DFT results

1. clean (111) surface of copper, reaction Hf(NMe2)4 → Hf(NMe2)3* + NMe2* (Hf(NMe2)4 = tetrakis(dimethylamido)hafnium) at a full inhibitor layer of methanesulfonic acid (bound by MeSO3H → CH3SO3* + ½ H2; 5.4 per nm²), surface cell area 1.48 nm²: r2SCAN+rVV10 (remark: the inhibitors move aside, over an unknown barrier; the reference layer relaxed to a lower form) Bader net atomic charge of the reacting Cu at the saddle point 0.03 e, Bader net atomic charge of the reacting Hf at the saddle point 2.57 e, Bader net atomic charge of the reacting N at the saddle point -0.84 e